## adsorbate-free monoclinic HfO₂(001) surface, ordered monolayer of the carboxylic acid C7HF5O2 (R-COOH → RCOO* + H*, R = pentafluorophenyl, H* on a surface anion), 3.79 molecules per nm², 2 per cell
optB88-vdW on rev-vdW-DF2 geometries results
remark: not checked against measurements; the surface may rebuild to a lower form; includes a rearrangement of the surface
reaction energy per molecule relative to the uncoated surface and gas-phase molecules (negative = favorable): -3.13 eV

## the second transition state in the aqueous cleavage of the Si-O bond of SiF3-OSn(OH)3 (a cluster model of a silicate of Sn) by H3PO4, 3 further explicit waters, etchant at 1 mol/L, associative path; at this point: 2 H transfers
B3LYP-D4/C-PCM results
silicon–oxygen separation along the bond to the leaving group: 1.686 Å
magnitude of the unstable-mode frequency: 629 cm^-1

## amorphous mixed oxide of indium, gallium and zinc in the atomic proportions 1:3:6, Zn atom (bonded to 4 O at 1.93 to 2.03 Å), defect-free, quenched sample 6
LAK on r²SCAN geometries results
remark: such values missed their lab check; a learned potential made the glass
C_Q(⁶⁷Zn): 26.9 MHz

## OH adsorbed on fluorinated α-Al2O3(1-102), with 8.2 terminal F and 8.2 bridging F per nm², coverage 0.82 per nm², intact
RPBE-D3//r²SCAN+rVV10 results
remark: not checked against measurements; the gap nearly closes, so it's sensitive to the cell and method; the surface is metastable, as it has a lower form; a bond of the surface opens
E_ads (negative for stable adsorption): -1.56 eV

## (2×1) reconstruction of clean Si(001), band of the bend of SiH bonded to B, C and two Si (the lower in wavenumber of 2 such; one mode per cell) at the reacting site after the step BH3(g) → BH2* + H* (at the two atoms of one dimer (bare Si and bare C)), 2.4 nm² cell
r²SCAN+rVV10 results
remark: the product may have lower forms
harmonic frequency ω: 636 cm^-1
harmonic wavenumber ν̃ of the deuterated analogue (D instead of H): 460 cm^-1

## amorphous mixed oxide of indium, gallium and zinc in the atomic proportions 1:2:1, Ga atom (bonded to 5 O; to 4 O without the defect; 2.43 Å from the defect) at interstitial H (charge +1; as a hydroxyl; nearest metals Ga at 2.4 Å, Ga at 2.4 Å, Zn at 2.6 Å, Zn at 2.7 Å and In at 2.8 Å)
HSE06 on r²SCAN geometries results
remark: such values missed their lab check; a learned potential made the glass
C_Q(⁷¹Ga): 20.6 MHz

## amorphous In-Zn mixed oxide with a molar In-to-Zn ratio of 2:1, O atom (bonded to 2 In and 1 Zn; to 2 In and 2 Zn without the defect; 3.45 Å from the defect) at interstitial H (charge -1; as H on metal; nearest metals In at 2.0 Å, In at 2.1 Å, In at 2.8 Å, In at 3.0 Å and Zn at 3.0 Å)
DFT (r2SCAN) results
remark: not checked against measurements; a learned potential made the glass; usually not the lowest form at this charge; includes a lasting rearrangement of the glass; without the cell's charged background, about 0.2 eV higher per unit of positive charge; with the core hole its sign may differ
O 1s binding energy shift without final-state effects, relative to the O average in the defect-free film: -0.14 eV
O 1s binding energy shift in the initial-state approximation, relative to the same atom without the defect: -0.28 eV

## clean Ru(0001) surface, band of the umbrella of CH3 bonded to C (one mode per cell) at the reacting site before the step Et* → CH2=CH2* + H* (earlier: Et is adsorbed alone), 1.0 nm² cell
rev-vdW-DF2 results
remark: such values missed their lab check in r2SCAN+rVV10
harmonic frequency ω: 1343 cm^-1